amorphous In-Ga-Zn oxide (In:Ga:Zn = 2:1:1), Ga atom (neighbours O at 1.81, 1.83, 1.83 and 1.86 Å; nearest metal Zn at 2.75 Å), defect-free, quenched sample 8
functional: r2SCAN ΔSCF
remark: not checked against measurements; a learned potential made the glass
Ga 2p binding energy relative to the average for gallium in the defect-free film: -0.45 eV

amorphous In-Ga-Zn-O (In:Ga:Zn = 1:1:4), Zn atom (bonded to 5 O; to 4 O without the defect; 2.94 Å from the defect) at interstitial H (charge -1; as a hydroxyl; nearest metals Zn at 2.3 Å, Zn at 2.5 Å, Zn at 2.5 Å, Zn at 2.6 Å and Ga at 2.9 Å)
functional: r2SCAN meta-GGA
remark: such values missed their lab check; a learned potential made the glass; it may ionize in a larger cell; metals trap two of the electrons, and in HSE06 such forms are almost never as stable as charge +1; includes a lasting rearrangement of the glass
nuclear quadrupole coupling constant C_Q of ⁶⁷Zn: -15.2 MHz
asymmetry η$_{Q}$ of the quadrupole coupling tensor: 0.34

gaseous Nb(CH3O)(CH3)2Cl2
functional: ωB97X-D3(BJ)
μ$_{tot}$: 4.89 D

a-Ga-Zn-O (cation ratio Ga:Zn = 1:1), Zn atom (neighbours O at 1.90, 1.92 and 1.93 Å; nearest metal Ga at 3.20 Å; 2.56 Å from the defect) at an O vacancy holding one H (charge 0; as H on metal; the missing O was bonded to 2 Ga and 2 Zn; nearest metals Zn at 1.8 Å, Ga at 2.1 Å, Zn at 2.6 Å, Ga at 2.8 Å and Zn at 3.1 Å)
functional: HSE06 on r2SCAN geometries
remark: a learned potential made the glass; it may ionize in a larger cell; this form is never the stable one in HSE06
s-like net spin within the atom's PAW radius: 0.019 electrons
α minus β p-electron population in the atom's PAW sphere: 0.007 electrons
l = 2 spin population in the atom's PAW augmentation sphere: 0.000 electrons

surface reaction N$_{2}$H$_{4}$(ads) → NH$_{2}$NH(ads) + H(ads) on Cp-covered Ru(10$\bar{1}$5) (1.8 Cp nm⁻²), surface cell area 1.69 nm²
functional: harmonic transition-state theory on RPBE//rev-vdW-DF2
log10(k$_{f}$/s⁻¹) at 200 °C: 8.5
log10(k$_{f}$/s⁻¹) at 300 °C: 9.4
log10(k$_{f}$/s⁻¹) at 400 °C: 10.0
log10 of the reverse reaction rate per site in s⁻¹ at unit coverages and 300 °C: 2.8

zinc-blende CdTe in F-43m, Na on Cd's site next to interstitial H, charge 0, atom: Cd with 4 Te at 2.79 to 2.91 Å and 1 Na at 3.28 Å, 3.3 Å from the defect
functional: HSE06 ΔSCF on r2SCAN geometries
remark: such values missed their lab check, which had only other elements
Cd 3d XPS chemical shift relative to the defect-free host: 0.00 eV

transition state in the aqueous oxidation of the Ge-Ge bond of GeH(GeH3)2-GeH3 (a cluster model of germanium) by H2SO5, 3 further explicit waters, etchant at 1 mol/L, its parts already together, one-step oxidation; at this point: 2 Ge-O bonds form, Ge-Ge breaks and O-O breaks
functional: ωB97M-V/SMD//B3LYP-D4
remark: probably too high, as this functional overestimates saddles with a long O-O bond
Wiberg bond order between the central Ge and the leaving Ge: 0.76
partial charge on the central Ge from IAO population analysis: 0.08 e
IAO charge on the leaving Ge: 0.36 e
Wiberg bond index (WBI) for the incipient Ge–O bond: 0.19

alpha-quartz silica, sulfur–hydrogen complex (S$_{O}$–H$_{i}$), charge 0, spin 1/2, about C1 symmetry, nucleus: O with 2 Si at 1.61 Å, 2.57 Å from the atom with the most spin
functional: DD-PBE0 on HSE06 geometries
remark: this charge is never the stable one
¹⁷O isotropic hyperfine coupling constant: -7.61 MHz
axial component of the ¹⁷O hyperfine tensor, (A∥ − A$_{iso}$)/2: -3.21 MHz
nuclear quadrupole coupling constant of ¹⁷O: -5.65 MHz
site spin magnetisation (Voronoi-cell integration): 0.017 electrons

reaction Ta(N(CH3)2)4(NH)* + H* → Ta(N(CH3)2)3(NH)* + HN(CH3)2* on N-terminated ε-TaN(10-11)
functional: optB88-vdW//rev-vdW-DF2
remark: the same calculation in rev-vdW-DF2 missed its lab check
activation barrier with respect to the separately adsorbed reactants: 2.27 eV

clean In$_{0.5}$Ga$_{0.5}$As(110), O atom (in O2; bonded to O, and to Ga of the surface) of reacted O3 (split into O2 (on As and Ga) and O (on As and Ga)), adsorbed at a surface density of 0.69 × 10¹⁴ per cm²
functional: r2SCAN+rVV10
remark: the alloy is an ordered stand-in; other products may be lower
interatomic distance between bonded O atoms: 1.47 Å
adsorbate–substrate bond distance d(O–Ga): 1.95 Å
height h above the top non-H atom of the adsorbate-free slab: -0.5 Å

16-formula-unit anatase TiO$_{2}$ cell containing 1 P_Ti and 1 N_O, most stable arrangement identified, P1 cell fully relaxed at 0 GPa, ideal anatase axis convention with a ≤ b
functional: r2SCAN+rVV10
remark: this method missed its lab check; the cell is polar, so this may be a frozen ferroelectric's response
soft-mode wavenumber along a: 268 cm⁻¹
soft TO mode frequency for E ∥ b: 233 cm⁻¹
polar soft-mode frequency ω$_{SM}$ along c: 327 cm⁻¹
ratio of the soft-mode dielectric strength to the ionic permittivity along a: 0.10
Δε$_{soft}$/ε$_{ion}$ along b: 0.12
soft-mode fraction of the ionic dielectric tensor component ε$_{ion}$,cc: 0.15

Ti(0001) with a terrace F coverage of 7.6 nm⁻², etch step *TiF2 + *F → TiF3(g) (the Ti is an adatom, and takes F from the terrace), 1.19 nm² surface cell
functional: rev-vdW-DF2//r2SCAN+rVV10
remark: not checked against measurements; its electronic state is in doubt; r2SCAN+rVV10's magnetism here may be an artefact; the open-shell product is less sure
net reaction energy after product desorption: 4.02 eV
ΔE$_{des}$ of the gaseous product: 3.40 eV

a-In-Ga-O (cation ratio In:Ga = 2:1), O atom (bonded to 4 In at 2.09 to 2.29 Å), quenched sample no. 7, free of defects
functional: LAK on r2SCAN geometries
remark: such values missed their lab check; a learned potential made the glass
C_Q(¹⁷O): 2.70 MHz

Si(100)-(2×1), with one H on each dimer atom, reaction Si-H* + MnCp2 → Si-Mn(C5H5)* + CpH (ligand exchange on a hydrogen-ended surface), 1.18 nm² cell
functional: rev-vdW-DF2//r2SCAN+rVV10
remark: not checked against measurements
adsorption energy prior to reaction, negative for binding: -1.65 eV
energy change on going from the separated reactants to the separated products: 0.11 eV

hexafluoroacetylacetone (enol) adsorbed on fluorinated rutile SnO2(110), with 4.7 terminal F and 4.7 bridging F per nm², coverage 0.78 per nm², intact
functional: r2SCAN+rVV10
remark: the gap nearly closes, so it's sensitive to the cell and method
energy cost of deforming the surface to its adsorbed geometry: 0.07 eV
ΔE$_{def}$ of the adsorbate: 0.06 eV
interaction energy between the deformed adsorbate and the deformed surface: -0.83 eV
non-local dispersion part of the adsorption energy: -0.38 eV

HfSiO4 in I41/amd, Al on Si's site next to N on O's site, charge +3, spin 1/2, about C1 symmetry, nucleus: O with 1 Si at 1.63 Å and 2 Hf at 2.11 to 2.33 Å, 2.85 Å from the atom with the most spin
functional: r2SCAN on HSE06 geometries
nuclear quadrupole coupling constant of ¹⁷O: -2.86 MHz
site spin magnetisation (Voronoi-cell integration): 0.011 electrons

excess argon atom in a-TiSi, zero-point energy omitted, average of the model structures
functional: PBEsol on rescaled r2SCAN geometries
remark: not checked against measurements; a site's energy may be too low, if the glass itself settled; a most stable site has a host atom moved to another place, and a lower one may have been missed; a learned potential made the glass
incorporation energy at the most stable site per atom, relative to Ar gas: 4.37 eV

Si dangling bond back-bonded to two O and one Ge near the SiO$_{2}$/Ge(001) interface, 1.1 Å into the amorphous SiO2 from interface 2, total charge 0, reaction: Si• + HCl → Si-Cl + H
functional: RPBE
remark: one path at one site in one model; the products have a lower arrangement; not checked against measurements
barrier height for the reverse reaction: 0.10 eV
energy of the final state relative to the initial state: 0.22 eV

clean Ge(100)-p(2×2) with buckled dimers, O atom (bonded to H and C) of intact adsorbed EtCOOH, adsorbed at a surface density of 0.78 × 10¹⁴ per cm²
functional: r2SCAN on r2SCAN+rVV10 geometries
remark: less sure, as electrons probably drifted into a level that the hole pulls down
q$_{Bader}$(O) with the core hole (hole charge included): -0.75 e
Bader electrons gained by the adsorbate upon core-hole creation (overestimates the charge transfer): 0.41

aqueous-phase W–O bond scission by HF + H$_{3}$O⁺ in the WO$_{3}$ model cluster WO$_{2}$(OH)-OWO$_{2}$OH, pathway with the new ligand coordinating to the metal first, 3 additional explicit waters, preformed etchant complex at 1 mol/L
functional: ωB97M-V/C-PCM//B3LYP-D4
remark: this method missed its lab check; rough, as its top isn't a saddle; the metal has fewer neighbors than in many solids, so may react far more easily than its film; the metal may hold too few waters; ωB97M-V's barriers on metals are below measured ones; forms with a further bridge, which can be much lower, were left out
ΔG‡ at 25 °C (maximum rise in G from the reactants or any prior minimum): 72.3 kJ/mol
lg(k/s⁻¹) per bond from Eyring theory at 25 °C and c(preassociated etchant) = 1 mol/L: 0.1

HfSi2 in Cmcm, cleavage on the (110) plane, C49 structure, axes c < a < b, cut between atomic planes 0.70 Å apart, with Si outermost on both sides
functional: PBEsol on rescaled r2SCAN geometries
remark: not checked against measurements; may be of another magnetic state
unrelaxed cleavage energy (total for both faces): 4.40 J m⁻²
ideal cleavage strength (rigid separation, estimated at the opening where the r2SCAN stress peaks): 27.3 GPa

reaction Rh(acac)(cod)* → Rh(cod)* + acac* on Rh(111) precovered with 23.5 B per nm², 1.57 nm² cell, acac: acetylacetonate, cod: 1,5-cyclooctadiene
functional: RPBE//rev-vdW-DF2
remark: the layer has a lower arrangement that the search missed; the barrier may be far too high, as the path may not begin at the reactant's lowest pose; the saddle has no imaginary mode on a rigid slab; the surface itself rearranges; the search may have missed a lower arrangement of the layer; DFT didn't follow the whole path; the saddle is mainly another motion than the bond's breaking; it binds differently on the clean surface; the clean surface's value is doubtful
ΔΔE_TS (covered − clean, each vs. gas phase): -0.39 eV

AlTi$_{2}$N in P6$_{3}$/mmc, bismuth at the nitrogen position
functional: RPBE on r2SCAN geometries
remark: not checked against measurements
solution energy of Bi relative to bulk Bi and N$_{2}$: 10.72 eV

zinc-blende indium arsenide in F$\bar{4}$3m, phosphorus at the indium position, charge state +2
functional: r2SCAN + T-matrix
remark: not checked against measurements; the defect's scattering is probably a little low; a charged defect's resonance can depend on the cell's size; the host's gap nearly or wholly closes in this functional
lowest resonant phonon-scattering frequency, sharp or broad, from the scattering phase shifts: 2.5 THz